Task: estimate the r2SCAN result for the (10-11) surface of Rh2Bi3 in P63/mmc.
Answer: surface formation energy 0.6 J m⁻²

Task: estimate the r2SCAN result for AuKTe (11-23) in P6_3/mmc.
Answer: surface formation energy 0.2 J m⁻²

Task: estimate the r2SCAN result for NiZrGe2 (103) in P4/nmm.
Answer: surface formation energy 1.6 J m⁻²

Task: estimate the PBEsol result for the (001) surface of VAgAl in P4/nmm.
Answer: surface formation energy 1.3 J m⁻²